First-principles data

| compound | system | theory | remark | minimum Si-Ni distance between adsorbate Si and surface Ni [Å] |
|---|---|---|---|---|
| Si2H6/NiSi(010), clean surface, Pnma setting (b shortest) | not dissociated, surface concentration 0.89E14 cm-2 | RPBE | the thin slab distorts; the surface is metastable, as it has a lower form; at best metastable, as a reacted form is lower in r2SCAN+rVV10 | 2.33 |